DFT results

Pt₄SeS₃ [I4̄2m] by PBEsol → mean electron effective mass 0.98 m_e
Cd₅S₂SeTe₂ [R3m] by rMS-RPBEl → mean electron effective mass 0.08 m_e
YScIn2N4 [I4/mmm] by r2SCAN → mean electron effective mass 0.08 m_e
Sr₆Al₄As₅P₃ [P1] by LDA → mean electron effective mass 0.59 m_e
Cd₃Al₂GaSb₃Te₃ [Cm] by MVS (remark: doubtful) → mean electron effective mass 0.15 m_e
NaAlPo₂ [I4/mcm] by vdW-DF-C09 → mean electron effective mass 0.23 m_e
B₂NP [Pmc2₁] by r2SCAN (remark: doubtful) → mean electron effective mass 0.28 m_e
Ga₄AlP₂Sb₃ [Cm] by HSE12s → mean electron effective mass 0.22 m_e
Mo₃TeS₂Se₃ [Cm] by GFN1-xTB (tight binding) (remark: doubtful: it relaxed to a cell whose proportions differ from the given one's by over 8%) → mean electron effective mass 0.92 m_e
Sr2AuO2Br [R-3m] by r2SCAN+D4 → mean electron effective mass 0.62 m_e
KFeO₃ [R3] by LDA+U → mean electron effective mass 3.25 m_e
BaBeSnO4 [Cm] by PBEsol → mean electron effective mass 0.45 m_e
Li₂HgI₄ [P4̄2m] by LDA → mean electron effective mass 0.21 m_e
InAl₃As₂Sb₂ [R3m] by AM05 → mean electron effective mass 0.05 m_e
RbBaAs [P6₃/mmc] by PBEsol → mean electron effective mass 0.27 m_e
B3AlN2As2 [Cm] by HSE06 → mean electron effective mass 0.53 m_e
InSeS [P2₁/c] by r2SCAN → mean electron effective mass 0.47 m_e
Na₂TlCl₃ [Immm] by AK13 → mean electron effective mass 1.31 m_e
K₂GeCl₆ [I4/m] by SCAN → mean electron effective mass 0.55 m_e
Cd₂PbSe₂S₂ [Fmm2] by LAK → mean electron effective mass 0.20 m_e
ZnCdAt₄ [I4̄], 1/1 SL by mTASK → mean electron effective mass 0.40 m_e
CsRb2TlCl6 [R3] by PBEsol → mean electron effective mass 1.01 m_e
Zn3STe2 [Cc] by r2SCAN+D4 → mean electron effective mass 0.14 m_e
HfOsIrAl [F-43m] by PBEsol (remark: doubtful: the gap is so narrow that the bands may be inverted) → mean electron effective mass 0.35 m_e